a Ge dangling bond (backed by two Si and one Ge) with added F near the interface of SiO2 on relaxed Si0.5Ge0.5(001), 0.5 Å into the Si0.5Ge0.5 from interface 2; DFT-HSE06 (remark: one site in one model; the site was built around H, so may be tight; a lower structure may be missing; not checked against measurements); passivation reaction energy relative to F2 molecules, with the Fermi level at Si0.5Ge0.5 midgap (negative if exothermic): -3.70 eV; passivation energy E_pass (HF in, 1/2 H2 out, negative = exothermic) at midgap Fermi level of Si0.5Ge0.5: -0.79 eV
an O vacancy with added F near the interface of SiO2 on the polar faces of Al0.25Ga0.75N, 1.0 Å into the amorphous SiO2 from interface 1, the metal face, (0001), of Al0.25Ga0.75N against SiO2; DFT-HSE06 (remark: one site in one model; includes a wider rearrangement of the stack; not checked against measurements); passivation reaction energy relative to F2 molecules, with the Fermi level at Al0.25Ga0.75N midgap (negative if exothermic): -5.63 eV; passivation energy E_pass (HF in, 1/2 H2 out, negative = exothermic) at midgap Fermi level of Al0.25Ga0.75N: -2.72 eV
Sn substituting for Ga, with F added, near the a-HfO2/a-InGaZnO4 interface, depth in a-InGaZnO4 = 1.1 Å, relative to interface 1; HISS (remark: one site in one model; a lower state of another sort isn't counted; the passivant doesn't stay bonded at the defect; includes a wider rearrangement of the stack; not checked against measurements); passivation reaction energy referenced to F2 molecules, with the Fermi level at mid-gap of amorphous InGaZnO4 (negative = exothermic): -2.51 eV; reaction energy of passivation by HF with release of 1/2 H2, Fermi level at midgap of amorphous InGaZnO4 (negative = exothermic): 0.53 eV
Se vacancy with added F near the interface of h-BN on monolayer WSe2, d = 1.6 Å from interface 1 into ML WSe2; r2SCAN+rVV10 (remark: one site in one model; includes a wider rearrangement of the stack; not checked against measurements); passivation reaction energy (negative if exothermic) exchanging atoms with F2 molecules at a Fermi level at mid-gap of monolayer WSe2: -3.50 eV; passivation reaction energy (negative if exothermic) from HF, releasing 1/2 H2 (Fermi level at mid-gap of monolayer WSe2): -0.68 eV
a Ga dangling bond (backed by three N) with added F near the interface of Si3N4 on the polar faces of GaN, 0.6 Å into the GaN from interface 1, the Ga face, (0001), of GaN against Si3N4; DFT-r2SCAN (remark: one site in one model; the site was built around H, so may be tight; a lower structure may be missing; not checked against measurements); passivation reaction energy relative to F2 molecules, with the Fermi level at GaN midgap (negative if exothermic): -4.25 eV; passivation energy E_pass (HF in, 1/2 H2 out, negative = exothermic) at midgap Fermi level of GaN: -1.43 eV
vacant N site with F introduced at the defect near the boundary between Si3N4 and (001)-oriented Si, depth in a-Si3N4 = 2.1 Å, relative to interface 1; HISS (remark: one site in one model; a lower state of another sort isn't counted; includes a wider rearrangement of the stack; the defect moves or rebonds away from this site; not checked against measurements); passivation energy relative to F2 molecules (negative if exothermic) with the Fermi level at Si midgap: -7.36 eV; defect passivation energy with HF as the reactant and 1/2 H2 as the byproduct (Fermi energy at the center of the silicon bandgap, negative if exothermic): -4.32 eV
O vacancy with added 2 F near the interface of SiO2 on Si(001) (model 2), depth in a-SiO2 = 5.2 Å, relative to interface 1; DFT-r2SCAN (remark: one site in one model; not checked against measurements); passivation energy relative to F2 molecules (negative if exothermic) with the Fermi level at Si midgap: -9.96 eV; passivation reaction energy (negative if exothermic) from 2 HF, releasing H2 (Fermi level at mid-gap of Si): -4.32 eV
an O vacancy with added F near the interface of Hf0.5Zr0.5O2/SiO2 on Si(001), 0.1 Å into the amorphous Hf0.5Zr0.5O2 from interface 2, the first interface of SiO2 with Hf0.5Zr0.5O2; DFT-r2SCAN (remark: one site in one model; the defect moves or rebonds away from this site; includes a wider rearrangement of the stack; a lower state of another sort isn't counted; a lower structure may be missing; not checked against measurements); passivation energy relative to F2 molecules (negative if exothermic) with the Fermi level at Si midgap: -5.05 eV; defect passivation energy with HF as the reactant and 1/2 H2 as the byproduct (Fermi energy at the center of the silicon bandgap, negative if exothermic): -2.23 eV
Al substituting for In, with F added, near the a-HfO2/a-In2O3 interface, depth in a-In2O3 = 6.7 Å, relative to interface 1; DFT-HSE06 (remark: one site in one model; includes a wider rearrangement of the stack; not checked against measurements); passivation reaction energy referenced to F2 molecules, with the Fermi level at mid-gap of amorphous In2O3 (negative = exothermic): -2.93 eV; reaction energy of passivation by HF with release of 1/2 H2, Fermi level at midgap of amorphous In2O3 (negative = exothermic): -0.02 eV
N substituting for O, with F added, near the a-SiO2/a-InGaZnO4 interface, depth in a-InGaZnO4 = 6.5 Å, relative to interface 1; HISS (remark: one site in one model; includes a wider rearrangement of the stack; an unsure charge correction; not checked against measurements); passivation reaction energy referenced to F2 molecules, with the Fermi level at mid-gap of amorphous InGaZnO4 (negative = exothermic): -2.20 eV; reaction energy of passivation by HF with release of 1/2 H2, Fermi level at midgap of amorphous InGaZnO4 (negative = exothermic): 0.84 eV
V_O–2F complex near the Al2O3/Ga-terminated GaAs(001) interface, 0.1 Å into the amorphous Al2O3 from interface 1, the upper cation-terminated (001) face of GaAs against Al2O3; DFT-r2SCAN (remark: one site in one model; includes a wider rearrangement of the stack; a lower structure may be missing; not checked against measurements); passivation reaction energy relative to F2 molecules, with the Fermi level at GaAs midgap (negative if exothermic): -7.30 eV; passivation reaction energy (negative if exothermic) from 2 HF, releasing H2 (Fermi level at mid-gap of GaAs): -1.67 eV
an As vacancy with added F near the interface of Al2O3 on In-terminated InAs(001), 2.0 Å into the InAs from interface 1, the upper cation-terminated (001) face of InAs against Al2O3; DFT-HSE06 (remark: one site in one model; includes a wider rearrangement of the stack; the defect moves or rebonds away from this site; its depth differs with its charge; not checked against measurements); passivation reaction energy relative to F2 molecules, with the Fermi level at InAs midgap (negative if exothermic): -3.27 eV; passivation energy E_pass (HF in, 1/2 H2 out, negative = exothermic) at midgap Fermi level of InAs: -0.37 eV